compound & space group & case & theory & remark & result \\
\hline
ordered Mg0.5Hg0.25Cd0.25S & I-42m, no. 121 & - & r²SCAN & signs depend on the cell's orientation & piezoelectric strain constant d14 -13.0 pC/N; piezoelectric strain constant d36 -13.3 pC/N \\
C5H8LiNO4 & P1, no. 1 & - & r²SCAN+rVV10 and r²SCAN & - & Raman shift Δν̃ of the most intense peak 3029 cm^-1; integrated intensity of the strongest Raman line as a percentage of the total 6; Raman scattering efficiency S of the strongest mode 28 ×10⁻⁹ per cm per sr; total Raman scattering efficiency 480 ×10⁻⁹ per cm per sr; average electronic contribution to the dielectric constant 2.54 \\
tellurium trioxide & Pnma, no. 62 & n-type conduction & r²SCAN with spin–orbit coupling & - & thermoelectric power (TEP) at 900 K with doping of 1e+18 per cubic centimetre -586 μV/K; thermoelectric power (TEP) at 900 K with doping of 1e+19 per cubic centimetre -389 μV/K; thermoelectric power (TEP) at 900 K with doping of 1e+20 per cubic centimetre -202 μV/K; thermoelectric power (TEP) at 900 K with doping of 1e+21 per cubic centimetre -72 μV/K \\
soluble anhydrite (calcium sulphate) & P6_222, no. 180 & T/K = 300 & r²SCAN & - & frequency ω at which the normalized cumulative κ_L of 100 nm grains reaches 50% 64 cm^-1; frequency ω at which the normalized cumulative κ_L of 100 nm grains reaches 90% 192 cm^-1 \\
ZnGaAsS & R3m, no. 160 & - & HSE06 with spin–orbit coupling & - & Seebeck coefficient α at 900 K without doping -502 μV/K \\
BaGa2GeSe6 & P1 & holes & r²SCAN with spin–orbit coupling & - & thermoelectric power (TEP) at 600 K with doping of 1e+18 per cubic centimetre 704 μV/K; thermoelectric power (TEP) at 600 K with doping of 1e+19 per cubic centimetre 506 μV/K; thermoelectric power (TEP) at 600 K with doping of 1e+20 per cubic centimetre 314 μV/K; thermoelectric power (TEP) at 600 K with doping of 1e+21 per cubic centimetre 143 μV/K \\
Cs2Pd3Se4 & Fmmm, no. 69 & - & r²SCAN+rVV10 & - & maximum phonon wavenumber 251 cm^-1; mean vibrational frequency 128 cm^-1; θ_D (from mean phonon frequency) 246 K; widest phononic band gap 19 cm^-1; energy of zero-point lattice vibrations 23.8 meV per atom; c_V(298 K) 0.239 J g⁻¹ K⁻¹ \\
ilmenite-type MnSnO3 & R-3 & - & r²SCAN+U & - & maximum phonon wavenumber 635 cm^-1; ω_LO,max at Γ 624 cm^-1; mean vibrational frequency 339 cm^-1; θ_D (from mean phonon frequency) 651 K; widest phononic band gap 36 cm^-1; energy of zero-point lattice vibrations 63.1 meV per atom \\
Ti2PbC MAX phase & - & - & r²SCAN & - & mean on-site force constant Φ_ii of Ti 199 N/m; mean on-site force constant Φ_ii of Pb 118 N/m; mean on-site force constant Φ_ii of C 219 N/m \\
Na2TiOS2 & P2_1/c, no. 14 & T/K = 300 & r²SCAN & - & median speed of the phonons responsible for heat conduction along the easiest heat-flow direction 2.2 km s⁻¹; median lifetime of heat-carrying phonons along the direction of highest thermal conductivity 3.1 ps \\
InGeSbO6 & P4_2nm, no. 102 & - & r²SCAN & - & n (E ⊥ c) 2.022; n (E ∥ c) 2.099 \\
strontium bismuth niobate & Cmc2_1, no. 36 & T/K = 300 & r²SCAN & - & frequency ω at which the normalized cumulative κ_L of 100 nm grains reaches 50% 130 cm^-1; frequency ω at which the normalized cumulative κ_L of 100 nm grains reaches 90% 503 cm^-1 \\
Al4CON2 & I-42m & - & HSE & - & ε_inf 4.53; refractive index 2.13; optical anisotropy Δn 0.015; below-bandgap Fresnel reflectance 0.130; optical polarizability 11.1 Å³ per formula unit \\
cesium pentafluorotellurate(IV) & Pnma, no. 62 & - & r²SCAN & - & root-mean-square displacement of cesium atoms along a at 298 K 0.198 angstrom; u_rms(Cs) along b at 298 K 0.186 angstrom; root mean square atomic displacement (Cs, ∥ c, 298 K) 0.178 angstrom; root-mean-square displacement of tellurium atoms along a at 298 K 0.171 angstrom; u_rms(Te) along b at 298 K 0.152 angstrom; root mean square atomic displacement (Te, ∥ c, 298 K) 0.157 angstrom \\
YMgCuP2 & P3m1 & at 300 K & r²SCAN & - & 50% quantile of the κ_L-weighted phonon frequency distribution 64 cm^-1; 90% quantile of the κ_L-weighted phonon frequency distribution 180 cm^-1 \\
Tl2Nb3Br9 & C2/m & - & r²SCAN+rVV10 & - & root-mean-square displacement of bromine atoms along a at 298 K 0.148 angstrom; u_rms(Br) along b at 298 K 0.154 angstrom; root mean square atomic displacement (Br, ∥ c, 298 K) 0.146 angstrom \\